| Compound | System | Theory | Remark | Result |
|---|---|---|---|---|
| amorphous In-Zn oxide (In:Zn = 1:2) | Zn atom (bonded to 4 O; 3.78 Å from the defect) at an O vacancy holding two H (charge 0; as two H on metals; the missing O was bonded to 1 In and 3 Zn; nearest metals Zn at 1.9 Å, Zn at 2.0 Å, In at 2.1 Å, Zn at 2.7 Å and Zn at 2.9 Å) | LAK on r2SCAN geometries | such values missed their lab check; a learned potential made the glass | C_Q (e²qQ/h) of ⁶⁷Zn 22.1 MHz |
| low-cristobalite SiO2(101) with 4.9 single silanol groups per square nanometre | reaction O-Cu(hfac)* + H2O → O-Cu(OH)* + Hhfac (co-reactant's ligand exchange; following O-H* + Cu(hfac)2 → O-Cu(hfac)* + Hhfac; the grafted Cu is bonded to one O of the surface), 1.63 nm² cell | transition-state theory on HSE06-D3(BJ)//r2SCAN+rVV10 | r2SCAN+rVV10 missed its lab check on barriers; a higher saddle may lie on the way; the products lie above the transition state | log10 of the rate in s⁻¹ per unoccupied site for gas-phase reactant at 1 Torr crossing the barrier at 200 °C -1.9; log10 of the rate in s⁻¹ per unoccupied site for gas-phase reactant at 1 Torr crossing the barrier at 300 °C -1.3; log10 of the rate in s⁻¹ per unoccupied site for gas-phase reactant at 1 Torr crossing the barrier at 400 °C -0.8; log10 of the surface reaction rate constant in s⁻¹, starting from the adsorbed state, at 100 °C -3.8; log10 of the surface reaction rate constant in s⁻¹, starting from the adsorbed state, at 200 °C -0.3; log10 of the surface reaction rate constant in s⁻¹, starting from the adsorbed state, at 300 °C 2.0 |